Calculated properties

crystal & symmetry & case & theory & remark & result & measured \\
\hline
InCuNiHf & No. 216 & - & HISS+SOC & - & calculated band gap 0.00 eV & - \\
Ga5P4As & I-4m2 & - & LDA & without LO-TO splitting & ω$_{max}$(Γ) 388 cm⁻¹ & - \\
PbZn2HgSe2Te2 & Cm & - & r2SCAN & - & ΔE$_{f}$ -0.46 eV per atom & - \\
ordered TlCu$_{3}$Se$_{0.5}$S$_{1.5}$ & No. 8 & - & LDA & doubtful: the gap is so narrow that the bands may be inverted & directional harmonic mean hole mass ⟨1/m$_{h}$*⟩⁻¹ 0.412 m0 & - \\
HfSi3C4 & P-4m2 & on the lattice of TiSi3C4 & GLLB-SC & - & calculated minimum vertical band gap 1.690 eV & - \\
ScMg$_{4}$Sr & No. 216 & uniaxial [110] strain of +2.4% & r²SCAN+D3(BJ) & - & D(E) averaged from about 0.2 eV below to about 0.2 eV above E$_{F}$ 0.738 states/eV per atom; E(ε) − E(0) 2.845 meV atom⁻¹; tension-positive uniaxial stress 1.387 GPa & - \\
Mg2CdZnTe4 & P3m1 & - & PET-OMat-S (machine-learned potential) & - & polycrystalline shear modulus in the Voigt-Reuss-Hill approximation 13.90 GPa; modulus of elasticity (Hill average) 36.92 GPa; stiffness matrix element C11 55.32 GPa; stiffness matrix element C12 29.17 GPa; stiffness matrix element C13 21.66 GPa; stiffness matrix element C33 66.61 GPa & - \\
AuAg$_{2}$MnS$_{4}$ & No. 121 & - & LDA & - & D(E) averaged from about 0.4 eV below to about 0.4 eV above E$_{F}$ 0.500 states/eV per atom; spin polarisation in the vicinity of the Fermi level 25.88 %; maximum site-projected spin moment 1.655 Bohr magnetons & - \\
Al$_{4}$In$_{3}$P$_{6}$As & No. 160 & - & PET-OMat-S (machine-learned potential) & - & stiffness matrix element C44 33.22 GPa; polycrystalline Poisson's ratio ν (Hill average) 0.271; hardness (Vickers, empirical estimate) 5.655 GPa; longitudinal acoustic velocity (polycrystalline average) 5.752 km/s; transverse wave speed c$_{T}$ in a polycrystalline solid 3.226 km/s; Debye characteristic temperature from elastic data 373.1 K & - \\
Ca2LaBiO6 & R-3 & - & LDA & doubtful: it includes the strain energy of another functional's geometry & ΔE$_{f}$ -2.70 eV per atom & - \\
Pb$_{4}$PtPd$_{3}$ & No. 6 & - & HSE12s+SOC & - & calculated band gap 0.00 eV & - \\
Ga$_{7}$As$_{4}$Sb$_{3}$ & No. 160 & - & PBEsol & - & cell volume per atom 25.2 Å3/atom & - \\
W$_{4}$VTa$_{3}$ & No. 65 & - & PET-MAD-S 1.6 (machine-learned potential) & - & lowest q = 0 optical phonon frequency ν$_{opt}$ (minus sign if imaginary) 112.0 cm⁻¹ & - \\
pseudobrookite-type Ti$_{2}$MgO$_{5}$ & - & - & HSE06+BSE & - & electron–hole binding energy of the lowest direct excitonic state 0.602 eV; n at 589 nm including e–h interaction 2.314 & refractive index = 2.19 (at 589 nm, middle principal value) \\
BaRbF$_{3}$ & No. 161 & - & HSE06 & without LO-TO splitting & ω$_{max}$(Γ) 356 cm⁻¹ & - \\
Na$_{6}$OS$_{2}$ & No. 164 & - & r²SCAN+D4 & - & ΔE$_{f}$ -1.26 eV per atom & - \\
MoPt3 & Pmmn & -1.6% biaxial strain in the (100) plane & r2SCAN & - & longest center-to-vertex distance in the Pt coordination polyhedron 2.823 Å; lattice strain Δd/d$_{0}$ of the (100) planes 1.328 % & - \\
GaAl$_{3}$N$_{2}$AsSb & No. 25 & - & SCAN & doubtful: it includes the strain energy of another functional's geometry & ΔE$_{mix}$ vs. Pmm2 Al$_{4}$N$_{2}$AsSb and Pmm2 Ga$_{4}$N$_{2}$AsSb -102.1 meV atom⁻¹ & - \\
In3GaP2As2 & P3m1 & - & PET-MAD-S 1.6 (machine-learned potential) & - & mean κ$_{lat}$ (T = 300 K) 24.81 W/mK; in-plane (⊥ c) lattice thermal conductivity at 300 K 26.31 W/mK; c-axis κ$_{lat}$ at 300 K 21.82 W/mK; average lattice thermal conductivity of the isotopically pure crystal at 300 K 24.96 W/mK & - \\
InCu$_{4}$Cr & No. 216 & - & GAM & - & net spin moment 0.66 μB per atom & - \\
NbAl5 & R-3c & - & PET-OMAD-S (machine-learned potential) & - & compression modulus 101 GPa & - \\
AgPdZn$_{3}$ & No. 15 & - & rev-vdW-DF2 & - & D(E) averaged from about 0.2 eV below to about 0.2 eV above E$_{F}$ 0.285 states/eV per atom & - \\
Sn2TeSe2S4 & C2 & - & rVV10 & - & ΔE$_{f}$ -0.29 eV per atom & - \\
KRhSe2 & R3m & - & rSCAN & - & calculated band gap 1.00 eV & - \\